Calculated properties

When the (211) surface plane of Er4Pd3Cu (Im-3m) is calculated with r2SCAN, the surface energy σ is 1.24 J/m2.

We ran r2SCAN+rVV10 on the (110) surface of Tl2HgSnTe4 (I-42m) and found that its surface energy σ is 0.32 J/m2.

We ran r2SCAN on the (0001) surface plane of Hf2N2S (P-3m1) and found that its surface energy σ is 1.13 J/m2.

We ran r2SCAN on the (111) surface plane of FeGaAl (Pmmm) and found that its surface energy σ is 1.57 J/m2.

We ran r2SCAN on the (42-3) surface plane of Co4MnS8 (C2/m) and found that its surface energy σ is 0.60 J/m2.

We ran r2SCAN on the (10-12) surface plane of HfSe (P-6m2) and found that its surface energy σ is 1.42 J/m2.

When the (100) surface plane of ZnAlSbTe (Pmm2) is calculated with r2SCAN, the surface energy σ is 0.43 J/m2.

We ran r2SCAN on the (22-1) surface plane of Pd2PbBi (Cm) and found that its surface energy σ is 0.69 J/m2.